[PET-OMAD-S (machine-learned potential)] PtGaGe (F-43m): bulk modulus = 118 GPa
[PET-OMat-S (machine-learned potential)] Li2YBiTe4 (P2/m): bulk modulus = 31 GPa
[PET-OMAD-S (machine-learned potential)] La2AuAl7 (P4mm): bulk modulus = 75 GPa
[PBEsol] CuMg2GaS4 (I-4): bulk modulus = 71 GPa
[LDA] CdZn3O4 (P-4m2): bulk modulus = 146 GPa
[PET-OMAD-S (machine-learned potential)] Pb3CdS4 (C2/m): bulk modulus = 57 GPa
[PBEsol] MoNb3C2N2 (P4/mmm): bulk modulus = 336 GPa
[SevenNet-l3i5 (machine-learned potential)] BaCoSiO6 (P312) (remark: not the ground state): bulk modulus = 83 GPa
[PET-MAD-S 1.6 (machine-learned potential)] AgHg2AlS4 (I-42m): bulk modulus = 59 GPa
[SevenNet-l3i5 (machine-learned potential)] Ba4PdPt3Te4 (C2): bulk modulus = 62 GPa
[PBEsol] NiGa2Se4 (P-42m): bulk modulus = 44 GPa
[PET-OMat-S+D3(BJ) (machine-learned potential)] HfZrSnSe6 (P312): bulk modulus = 38 GPa
[SevenNet-0 (machine-learned potential)] RuRh3Sn8 (P422): bulk modulus = 104 GPa
[PET-MAD-S 1.6 (machine-learned potential)] Fr2NaScBr2Cl4 (I4/mmm): bulk modulus = 20 GPa
[MACE-MPA-0 (machine-learned potential)] Sc3Au2Zn (P4/mmm): bulk modulus = 77 GPa
[PET-MAD-S 1.6 (machine-learned potential)] InAl2P2Sb (P3m1): bulk modulus = 64 GPa
[PBEsol] MoSi2-type Ti2Pd (I4/mmm): bulk modulus = 156 GPa
[PBEsol] TaMoN2 (Cmc2_1): bulk modulus = 367 GPa
[PET-OMat-S (machine-learned potential)] ordered Sn0.1Ge0.1Si0.8 (Cm): bulk modulus = 76 GPa
[LDA] MgAuIn (F-43m): bulk modulus = 81 GPa
[PET-MAD-S 1.6 (machine-learned potential)] Pt5InGe (P4/mmm): bulk modulus = 169 GPa
[CHGNet 0.3.0 (machine-learned potential)] Na2Fe2OSe2 (I4/mmm): bulk modulus = 51 GPa
[PBEsol+D3] RbInO2 (R-3m): bulk modulus = 96 GPa
[PBEsol] In3Ga3Sb2As4 (Cm): bulk modulus = 55 GPa